Computed values

When the reaction PH3(g) + H* → PH2* + H2(g) (exchange with a surface group; the two bonds swap partners) at a surface Si atom on hydrogen-passivated silicon (001) surface with 2×1 periodicity (2.36 nm² simulation cell) is calculated with transition-state theory on HSE06-D3(BJ)//r²SCAN+rVV10 (remark: not checked against measurements), the log10 of the rate in s⁻¹ per unoccupied site for gas-phase reactant at 1 Torr crossing the barrier at 400 °C is -11.0, the log10 of the rate in s⁻¹ per unoccupied site for gas-phase reactant at 1 Torr crossing the barrier at 600 °C is -7.7, the log10 of the rate in s⁻¹ per unoccupied site for gas-phase reactant at 1 Torr crossing the barrier at 800 °C is -5.6, the log10 of the rate in s⁻¹ per unoccupied site for gas-phase reactant at 1 Torr crossing the barrier at 1000 °C is -4.2, the log k (base 10, s⁻¹) referenced to the adsorbed state, T = 400 °C is -3.6 and the log k (base 10, s⁻¹) referenced to the adsorbed state, T = 600 °C is 0.0.

When the ligand transfer F* + AlCl3 → Cl* + AlFCl2, which hands Cl to a top Si atom (originally bonded to 3 O and 1 F) on SiO₂(101) (α-cristobalite) with 4.9 F nm⁻² (in-plane supercell area: 1.63 nm2) is calculated with transition-state theory on HSE06-D3(BJ)//r²SCAN+rVV10 (remark: r2SCAN+rVV10 missed its lab check on barriers; a higher saddle may lie on the way; the products lie above the transition state), the base-10 logarithm of the forward rate per unoccupied site in s⁻¹, from the gas at 1 Torr, 150 °C is -2.0, the base-10 logarithm of the forward rate per unoccupied site in s⁻¹, from the gas at 1 Torr, 250 °C is -1.5, the base-10 logarithm of the forward rate per unoccupied site in s⁻¹, from the gas at 1 Torr, 350 °C is -1.1, the common logarithm of the elementary-step rate constant in s⁻¹ at 150 °C, referenced to the adsorbed state is 1.5, the common logarithm of the elementary-step rate constant in s⁻¹ at 250 °C, referenced to the adsorbed state is 3.5 and the common logarithm of the elementary-step rate constant in s⁻¹ at 350 °C, referenced to the adsorbed state is 4.9.

When the reaction GeH4(g) → GeH3* + H* (dissociative adsorption) at two bonded surface atoms (bare Ge and bare Ge) on otherwise H-terminated Si(110) (1.25 nm² simulation cell) is calculated with transition-state theory on HSE06-D3(BJ)//r²SCAN+rVV10 with a CCSD(T) cluster correction (remark: r2SCAN+rVV10 missed its lab check on barriers), the log10 of the rate in s⁻¹ per unoccupied site for gas-phase reactant at 1 Torr crossing the barrier at 400 °C is -1.4, the log10 of the rate in s⁻¹ per unoccupied site for gas-phase reactant at 1 Torr crossing the barrier at 600 °C is -0.3, the log10 of the rate in s⁻¹ per unoccupied site for gas-phase reactant at 1 Torr crossing the barrier at 800 °C is 0.4, the log10 of the rate in s⁻¹ per unoccupied site for gas-phase reactant at 1 Torr crossing the barrier at 1000 °C is 0.9, the log k (base 10, s⁻¹) referenced to the adsorbed state, T = 400 °C is 5.8 and the log k (base 10, s⁻¹) referenced to the adsorbed state, T = 600 °C is 7.2.